DFT (r2SCAN) predicts that Sc6CO2N3 in C2/m has a ρλ along the worst axis of 24.4 ×10⁻¹⁶ Ω m².